Relaxed structures from a DFT study of atomic Cl adsorbed on Ni-terminated δ-Ni2Si(100) (axes b < a < c) precovered with 7.6 O per nm²

They can include metastable forms and reference structures, such as a clean host or a free molecule. Learned potentials proposed many of the starting structures, and made any amorphous part.

A slab (Ni48O8Si24), relaxed in rev-vdW-DF2 with the first 32 atoms held:
80
Lattice="10.2355 0 0 -0.551 10.2207 0 0 0 22.5" pbc="T T F"
Ni 0.311 1.679 6
Ni 7.85 4.234 6
Ni 5.154 6.789 6
Ni 2.457 9.344 6
Ni 4.737 0.949 6.646
Ni 2.041 3.504 6.646
Ni 9.58 6.059 6.646
Ni 6.883 8.614 6.646
Si 9.008 0.055 6.872
Si 6.311 2.61 6.872
Si 3.615 5.165 6.872
Si 0.918 7.72 6.872
Si 2.542 1.332 7.232
Si -0.155 3.887 7.232
Si 7.384 6.443 7.232
Si 4.687 8.998 7.232
Ni 8.507 2.226 7.459
Ni 5.81 4.782 7.459
Ni 3.114 7.337 7.459
Ni 0.417 9.892 7.459
Ni 6.777 0.401 8.104
Ni 4.081 2.956 8.104
Ni 1.384 5.511 8.104
Ni 8.923 8.067 8.104
Ni 0.762 2.154 8.508
Ni 8.3 4.709 8.508
Ni 5.604 7.264 8.508
Ni 2.907 9.819 8.508
Ni 9.268 0.329 9.154
Ni 6.571 2.884 9.154
Ni 3.874 5.439 9.154
Ni 1.178 7.994 9.154
Si 2.279 3.751 9.286
Si 7.129 8.864 9.323
Si 4.985 1.203 9.409
Si 9.829 6.32 9.394
Si 6.075 5.047 9.727
Si 3.395 7.632 9.729
Si 8.758 2.505 9.797
Si 0.68 10.157 9.754
Ni 0.079 4.131 9.941
Ni 2.789 1.614 9.994
Ni 4.94 9.263 10.014
Ni 7.669 6.702 10.06
Ni 1.809 5.968 10.474
Ni 7.21 0.859 10.561
Ni 4.592 3.374 10.571
Ni 9.352 8.571 10.576
Ni 5.282 6.846 10.945
Ni 2.511 9.425 10.923
Ni 0.394 1.682 10.989
Ni 7.797 4.337 11.006
Ni 1.975 3.53 11.535
Ni 4.738 0.919 11.643
Ni 6.996 8.624 11.567
Ni 9.783 5.96 11.658
Si 3.587 5.204 11.818
Si 1.067 7.707 11.89
Si 8.994 0.093 12.142
Si 6.312 2.524 12.135
Ni 3.249 7.384 12.123
Ni 8.509 2.261 12.171
Ni 0.547 9.89 12.227
Ni 5.754 4.828 12.343
Si 7.31 6.457 12.48
Ni 6.808 0.309 12.913
Si 2.107 1.584 12.856
Ni 3.993 3.277 12.939
Ni 1.613 5.547 12.91
Si 5.176 7.917 13.135
Ni 9.322 8.049 13.065
O 3.687 1.375 13.264
O 8.747 6.289 13.283
O 9.176 3.427 13.43
Si 0.536 3.607 13.395
O 5.824 3.313 13.534
O 9.31 9.845 13.521
O 6.151 6.658 13.741
O 5.434 9.294 13.942
O 1.289 2.312 14.138

A slab (Ni48O8Si24), relaxed in rev-vdW-DF2 with the first 32 atoms held:
80
Lattice="10.2355 0 0 -0.551 10.2207 0 0 0 22.5" pbc="T T F"
Ni 0.311 1.679 6
Ni 7.85 4.234 6
Ni 5.154 6.789 6
Ni 2.457 9.344 6
Ni 4.737 0.949 6.646
Ni 2.041 3.504 6.646
Ni 9.58 6.059 6.646
Ni 6.883 8.614 6.646
Si 9.008 0.055 6.872
Si 6.311 2.61 6.872
Si 3.615 5.165 6.872
Si 0.918 7.72 6.872
Si 2.542 1.332 7.232
Si -0.155 3.887 7.232
Si 7.384 6.443 7.232
Si 4.687 8.998 7.232
Ni 8.507 2.226 7.459
Ni 5.81 4.782 7.459
Ni 3.114 7.337 7.459
Ni 0.417 9.892 7.459
Ni 6.777 0.401 8.104
Ni 4.081 2.956 8.104
Ni 1.384 5.511 8.104
Ni 8.923 8.067 8.104
Ni 0.762 2.154 8.508
Ni 8.3 4.709 8.508
Ni 5.604 7.264 8.508
Ni 2.907 9.819 8.508
Ni 9.268 0.329 9.154
Ni 6.571 2.884 9.154
Ni 3.874 5.439 9.154
Ni 1.178 7.994 9.154
Si 2.289 3.746 9.275
Si 7.1 8.867 9.309
Si 9.822 6.333 9.42
Si 4.993 1.175 9.57
Si 8.788 2.517 9.741
Si 3.387 7.602 9.742
Si 0.653 10.199 9.735
Si 6.074 5.036 9.781
Ni 2.801 1.592 10.023
Ni 0.128 4.182 9.964
Ni 7.625 6.7 9.96
Ni 4.919 9.228 10.121
Ni 7.241 0.785 10.491
Ni 4.543 3.34 10.545
Ni 1.83 6.016 10.534
Ni 9.311 8.553 10.498
Ni 2.472 9.398 10.879
Ni 0.464 1.872 10.965
Ni 7.946 4.327 10.986
Ni 5.211 6.814 11.045
Ni 2.111 3.709 11.523
Ni 6.959 8.575 11.558
Ni 9.565 6.124 11.677
Si 0.873 7.849 11.845
Ni 4.499 0.833 11.906
Ni 8.453 2.16 12.04
Si 6.228 2.437 11.953
Si 9.012 0.027 12.127
Ni 0.42 10.041 12.112
Ni 5.822 4.77 12.203
Si 3.653 5.277 12.216
Ni 3.095 7.542 12.205
Si 0.223 3.949 12.848
O 8.822 3.879 12.767
Ni 6.888 0.43 12.861
Ni 4.073 3.179 12.934
Ni 1.383 5.842 12.946
Ni 9.098 8.224 12.928
Si 5.023 8.463 12.903
Si 1.724 1.81 12.965
Si 6.805 6.605 12.975
O 5.964 3.253 13.407
O 3.237 1.598 13.537
O 8.362 6.601 13.469
O 4.728 9.963 13.492
O 3.143 6.128 13.582
O 0.751 2.78 13.942
O 5.854 7.522 14.016

A slab (Ni48O8Si24), relaxed in rev-vdW-DF2 with the first 32 atoms held:
80
Lattice="10.2355 0 0 -0.551 10.2207 0 0 0 22.5" pbc="T T F"
Ni 0.311 1.679 6
Ni 7.85 4.234 6
Ni 5.154 6.789 6
Ni 2.457 9.344 6
Ni 4.737 0.949 6.646
Ni 2.041 3.504 6.646
Ni 9.58 6.059 6.646
Ni 6.883 8.614 6.646
Si 9.008 0.055 6.872
Si 6.311 2.61 6.872
Si 3.615 5.165 6.872
Si 0.918 7.72 6.872
Si 2.542 1.332 7.232
Si -0.155 3.887 7.232
Si 7.384 6.443 7.232
Si 4.687 8.998 7.232
Ni 8.507 2.226 7.459
Ni 5.81 4.782 7.459
Ni 3.114 7.337 7.459
Ni 0.417 9.892 7.459
Ni 6.777 0.401 8.104
Ni 4.081 2.956 8.104
Ni 1.384 5.511 8.104
Ni 8.923 8.067 8.104
Ni 0.762 2.154 8.508
Ni 8.3 4.709 8.508
Ni 5.604 7.264 8.508
Ni 2.907 9.819 8.508
Ni 9.268 0.329 9.154
Ni 6.571 2.884 9.154
Ni 3.874 5.439 9.154
Ni 1.178 7.994 9.154
Si 2.279 3.755 9.28
Si 7.135 8.874 9.301
Si 4.986 1.211 9.399
Si 9.831 6.316 9.396
Si 3.39 7.592 9.703
Si 0.692 10.18 9.723
Si 8.766 2.516 9.764
Si 6.02 5.07 9.765
Ni 2.791 1.585 9.999
Ni 0.103 4.159 10.004
Ni 7.613 6.699 10.001
Ni 4.964 9.258 9.993
Ni 7.242 0.841 10.527
Ni 4.556 3.365 10.541
Ni 9.328 8.518 10.502
Ni 1.889 5.983 10.595
Ni 2.603 9.327 10.943
Ni 0.4 1.796 10.992
Ni 7.787 4.264 10.984
Ni 5.112 6.863 11.144
Ni 2.103 3.62 11.503
Ni 6.976 8.713 11.539
Ni 4.691 0.937 11.643
Ni 9.471 6.015 11.634
Si 0.864 7.755 11.783
Si 6.298 2.575 11.996
Ni 0.534 9.936 12.053
Si 9.161 0.007 12.223
Ni 8.512 2.222 12.181
Ni 5.737 4.815 12.339
Si 3.539 5.266 12.251
Si 7.197 6.457 12.338
Si 4.636 8.971 12.331
Ni 2.973 7.511 12.476
Si 0.091 3.418 12.756
Si 1.998 1.633 12.853
Ni 4.066 3.179 12.914
Ni 9.107 8.14 12.943
Ni 6.816 0.535 12.962
Ni 1.22 5.907 13.097
O 9.88 4.912 13.279
O 3.531 1.398 13.381
O 5.917 3.285 13.485
O 8.612 0.848 13.572
O 2.988 6.033 13.674
O 7.811 7.096 13.708
O 5.31 9.364 13.756
O 1.042 2.592 13.877

A slab (ClNi48O8Si24), relaxed in rev-vdW-DF2 with the first 32 atoms held:
81
Lattice="10.2355 0 0 -0.551 10.2207 0 0 0 22.5" pbc="T T F"
Ni 0.311 1.679 6
Ni 7.85 4.234 6
Ni 5.154 6.789 6
Ni 2.457 9.344 6
Ni 4.737 0.949 6.646
Ni 2.041 3.504 6.646
Ni 9.58 6.059 6.646
Ni 6.883 8.614 6.646
Si 9.008 0.055 6.872
Si 6.311 2.61 6.872
Si 3.615 5.165 6.872
Si 0.918 7.72 6.872
Si 2.542 1.332 7.232
Si -0.155 3.887 7.232
Si 7.384 6.443 7.232
Si 4.687 8.998 7.232
Ni 8.507 2.226 7.459
Ni 5.81 4.782 7.459
Ni 3.114 7.337 7.459
Ni 0.417 9.892 7.459
Ni 6.777 0.401 8.104
Ni 4.081 2.956 8.104
Ni 1.384 5.511 8.104
Ni 8.923 8.067 8.104
Ni 0.762 2.154 8.508
Ni 8.3 4.709 8.508
Ni 5.604 7.264 8.508
Ni 2.907 9.819 8.508
Ni 9.268 0.329 9.154
Ni 6.571 2.884 9.154
Ni 3.874 5.439 9.154
Ni 1.178 7.994 9.154
Si 9.804 6.298 9.202
Si 4.981 1.2 9.302
Si 2.298 3.754 9.403
Si 7.115 8.886 9.408
Si 6.056 5.045 9.745
Si 0.686 10.189 9.74
Si 8.758 2.485 9.757
Si 3.399 7.614 9.756
Ni 2.818 1.625 10.012
Ni 0.081 4.134 10.018
Ni 7.616 6.705 10.001
Ni 4.947 9.26 9.999
Ni 7.244 0.86 10.552
Ni 1.892 5.876 10.575
Ni 9.236 8.601 10.591
Ni 4.591 3.469 10.656
Ni 0.371 1.722 10.937
Ni 7.846 4.27 10.969
Ni 5.203 6.769 10.97
Ni 2.591 9.493 10.978
Ni 9.583 6.087 11.441
Ni 4.822 1.07 11.531
Si 0.974 7.787 11.565
Ni 2.048 3.557 11.706
Ni 6.867 8.632 11.712
Si 6.392 2.609 12.138
Si 3.616 5.214 12.138
Si 9.024 0.019 12.217
Ni 8.569 2.202 12.221
Ni 3.113 7.479 12.186
Ni 0.521 9.91 12.159
Si -0.037 4.155 12.395
Ni 5.808 4.872 12.404
Si 7.606 6.614 12.378
Si 2.793 0.903 12.778
Ni 6.908 0.499 12.905
Si 4.141 9.303 12.873
Ni 1.224 5.957 13.007
Ni 9.393 7.932 13.023
Ni 4.12 3.124 13.137
O 2.404 2.418 13.313
O 5.668 9.045 13.408
O 9.439 3.247 13.483
O 3.104 6.047 13.514
O 5.886 3.269 13.603
O 6.837 5.905 13.589
O 9.394 9.805 13.556
O 3.794 0.098 13.885
Cl 0.009 6.742 14.723

A slab (ClNi48O8Si24), relaxed in rev-vdW-DF2 with the first 32 atoms held:
81
Lattice="10.2355 0 0 -0.551 10.2207 0 0 0 22.5" pbc="T T F"
Ni 0.311 1.679 6
Ni 7.85 4.234 6
Ni 5.154 6.789 6
Ni 2.457 9.344 6
Ni 4.737 0.949 6.646
Ni 2.041 3.504 6.646
Ni 9.58 6.059 6.646
Ni 6.883 8.614 6.646
Si 9.008 0.055 6.872
Si 6.311 2.61 6.872
Si 3.615 5.165 6.872
Si 0.918 7.72 6.872
Si 2.542 1.332 7.232
Si -0.155 3.887 7.232
Si 7.384 6.443 7.232
Si 4.687 8.998 7.232
Ni 8.507 2.226 7.459
Ni 5.81 4.782 7.459
Ni 3.114 7.337 7.459
Ni 0.417 9.892 7.459
Ni 6.777 0.401 8.104
Ni 4.081 2.956 8.104
Ni 1.384 5.511 8.104
Ni 8.923 8.067 8.104
Ni 0.762 2.154 8.508
Ni 8.3 4.709 8.508
Ni 5.604 7.264 8.508
Ni 2.907 9.819 8.508
Ni 9.268 0.329 9.154
Ni 6.571 2.884 9.154
Ni 3.874 5.439 9.154
Ni 1.178 7.994 9.154
Si 2.295 3.772 9.309
Si 7.106 8.865 9.339
Si 4.987 1.205 9.387
Si 9.822 6.328 9.35
Si 8.79 2.477 9.692
Si 3.365 7.651 9.736
Si 0.661 10.188 9.718
Si 6.101 5.05 9.768
Ni 0.105 4.168 9.94
Ni 2.798 1.622 9.985
Ni 7.631 6.691 9.967
Ni 4.943 9.265 10.072
Ni 7.154 0.971 10.576
Ni 4.568 3.429 10.555
Ni 1.847 5.962 10.56
Ni 9.382 8.485 10.572
Ni 5.206 6.866 10.931
Ni 7.957 4.094 10.988
Ni 2.405 9.464 10.992
Ni 0.386 1.758 11.072
Ni 4.706 0.995 11.644
Ni 2.073 3.627 11.561
Ni 9.549 6.159 11.596
Ni 6.908 8.511 11.61
Si 9.001 0.028 11.756
Si 3.744 5.174 12.002
Si 0.928 7.769 11.967
Ni 3.156 7.44 12.085
Si 6.295 2.63 12.169
Si 10.027 3.804 12.2
Ni 5.935 4.82 12.157
Si 2.455 1.371 12.325
Ni 0.364 10.008 12.387
Ni 8.632 2.129 12.47
Si 4.912 8.615 12.828
Ni 7.074 0.33 12.938
Ni 4.141 3.107 12.954
Ni 8.887 8.278 13.047
Ni 1.49 5.674 13.069
O -0.23 5.067 13.278
O 4.638 10.171 13.279
O 3.262 5.975 13.419
O 6.976 5.55 13.476
O 0.524 8.436 13.468
O 7.082 2.144 13.579
Si 6.97 7.144 13.617
O 2.842 2.081 13.747
O 5.542 7.795 14.146
Cl 8.336 7.699 15.19

A slab (ClNi48O8Si24), relaxed in rev-vdW-DF2 with the first 32 atoms held:
81
Lattice="10.2355 0 0 -0.551 10.2207 0 0 0 22.5" pbc="T T F"
Ni 0.311 1.679 6
Ni 7.85 4.234 6
Ni 5.154 6.789 6
Ni 2.457 9.344 6
Ni 4.737 0.949 6.646
Ni 2.041 3.504 6.646
Ni 9.58 6.059 6.646
Ni 6.883 8.614 6.646
Si 9.008 0.055 6.872
Si 6.311 2.61 6.872
Si 3.615 5.165 6.872
Si 0.918 7.72 6.872
Si 2.542 1.332 7.232
Si -0.155 3.887 7.232
Si 7.384 6.443 7.232
Si 4.687 8.998 7.232
Ni 8.507 2.226 7.459
Ni 5.81 4.782 7.459
Ni 3.114 7.337 7.459
Ni 0.417 9.892 7.459
Ni 6.777 0.401 8.104
Ni 4.081 2.956 8.104
Ni 1.384 5.511 8.104
Ni 8.923 8.067 8.104
Ni 0.762 2.154 8.508
Ni 8.3 4.709 8.508
Ni 5.604 7.264 8.508
Ni 2.907 9.819 8.508
Ni 9.268 0.329 9.154
Ni 6.571 2.884 9.154
Ni 3.874 5.439 9.154
Ni 1.178 7.994 9.154
Si 9.832 6.329 9.316
Si 4.97 1.2 9.372
Si 2.295 3.762 9.392
Si 7.119 8.887 9.394
Si 8.753 2.516 9.737
Si 6.09 5.034 9.699
Si 0.673 10.201 9.743
Si 3.377 7.607 9.774
Ni 2.819 1.606 10.039
Ni 0.101 4.177 9.971
Ni 7.639 6.734 9.95
Ni 4.91 9.229 9.965
Ni 7.185 0.844 10.534
Ni 1.842 5.981 10.55
Ni 4.471 3.52 10.581
Ni 9.409 8.497 10.552
Ni 0.337 1.812 10.944
Ni 5.242 6.662 10.984
Ni 2.46 9.451 10.973
Ni 7.922 4.312 11.057
Ni 2.03 3.54 11.647
Ni 9.601 6.17 11.565
Ni 4.847 0.773 11.657
Ni 6.725 8.751 11.669
Si 8.966 0.111 11.753
Si 6.347 2.552 11.831
Ni 3.175 7.375 12.132
Si 0.981 7.763 12.077
Si 3.593 5.192 12.154
Si 7.322 6.36 12.2
Ni 0.389 10.043 12.161
Ni 8.537 2.237 12.322
Si 10.012 3.879 12.309
Ni 5.925 4.676 12.436
Si 2.849 0.878 12.849
Ni 4.396 2.862 12.931
Ni 1.436 5.677 12.948
Ni 8.884 8.419 13.038
Ni 6.901 0.662 13.137
O 2.522 2.445 13.244
O 7.23 7.625 13.27
O 4.16 8.021 13.525
O 0.438 8.578 13.466
O 4.38 4.686 13.552
O 0.131 4.651 13.709
Si 4.272 9.58 13.848
O 3.384 0.084 14.216
Cl 8.449 1.757 14.468
O 5.54 10.138 14.631

A slab (Ni48O8Si24), relaxed in rev-vdW-DF2 with the first 32 atoms held:
80
Lattice="10.2355 0 0 -0.551 10.2207 0 0 0 22.5" pbc="T T F"
Ni 0.311 1.679 6
Ni 7.85 4.234 6
Ni 5.154 6.789 6
Ni 2.457 9.344 6
Ni 4.737 0.949 6.646
Ni 2.041 3.504 6.646
Ni 9.58 6.059 6.646
Ni 6.883 8.614 6.646
Si 9.008 0.055 6.872
Si 6.311 2.61 6.872
Si 3.615 5.165 6.872
Si 0.918 7.72 6.872
Si 2.542 1.332 7.232
Si -0.155 3.887 7.232
Si 7.384 6.443 7.232
Si 4.687 8.998 7.232
Ni 8.507 2.226 7.459
Ni 5.81 4.782 7.459
Ni 3.114 7.337 7.459
Ni 0.417 9.892 7.459
Ni 6.777 0.401 8.104
Ni 4.081 2.956 8.104
Ni 1.384 5.511 8.104
Ni 8.923 8.067 8.104
Ni 0.762 2.154 8.508
Ni 8.3 4.709 8.508
Ni 5.604 7.264 8.508
Ni 2.907 9.819 8.508
Ni 9.268 0.329 9.154
Ni 6.571 2.884 9.154
Ni 3.874 5.439 9.154
Ni 1.178 7.994 9.154
Si 2.298 3.774 9.32
Si 7.107 8.862 9.291
Si 4.983 1.212 9.388
Si 9.828 6.332 9.379
Si 8.788 2.478 9.691
Si 0.672 10.185 9.707
Si 6.103 5.051 9.768
Si 3.347 7.651 9.76
Ni 0.107 4.169 9.948
Ni 2.796 1.615 9.992
Ni 7.634 6.694 9.971
Ni 4.928 9.27 10.019
Ni 9.423 8.493 10.54
Ni 7.138 0.978 10.576
Ni 4.562 3.423 10.551
Ni 1.845 5.959 10.569
Ni 5.191 6.866 10.945
Ni 7.967 4.087 10.998
Ni 0.388 1.742 11.069
Ni 2.363 9.451 11.052
Ni 6.852 8.55 11.531
Ni 4.721 0.981 11.648
Ni 2.073 3.607 11.568
Ni 9.559 6.19 11.638
Si 8.983 0.032 11.704
Si 3.741 5.167 12.004
Ni 5.932 4.806 12.142
Ni 3.13 7.426 12.13
Si 0.916 7.795 12.114
Si 6.303 2.619 12.198
Si -0.202 3.795 12.203
Si 2.451 1.313 12.315
Ni 0.291 9.998 12.449
Ni 8.644 2.119 12.478
Ni 7.089 0.315 12.935
Ni 4.145 3.092 12.949
Si 4.886 8.602 12.862
Ni 8.764 8.271 12.972
Ni 1.496 5.666 13.087
O -0.227 5.058 13.28
Si 6.94 7.056 13.342
O 4.657 10.163 13.305
O 3.273 5.934 13.443
O 6.985 5.464 13.521
O 7.101 2.124 13.596
O 0.298 8.407 13.578
O 2.828 2.074 13.716
O 5.639 7.758 14.112
